Computed values

the hexagonal CrIr (11-20) surface (P-6m2, #187) (12.0-Å-thick slab) was studied in GGA-PBEsol, where its surface energy equals 3.45 J/m2. Within rVV10, a two-dimensional crystal of monoclinic TaPtS2Se2 (Cm, #8) (1-layer-thick film) is found to have a formation energy of -0.51 eV/atom.